| crystal | space group | system | functional | remark | change in the relaxed work of separation per Cd atom (its segregation energy from the crystal to the new surface, negative if it embrittles) [eV] | relative change in the relaxed work of separation (from the pure crystal's) [%] |
|---|---|---|---|---|---|---|
| Co | P6$_{3}$/mmc | decohesion at a (0001) layer of cadmium atoms substituting for cobalt, 4.78 Cd atoms/nm² (1 per 4 primitive surface cells), charge-neutral supercell, cleaved between atomic layers 1.98 Å apart | RPBE on rescaled PBEsol geometries | the same calculation in PBEsol missed its lab check | -2.08 | -40.0 |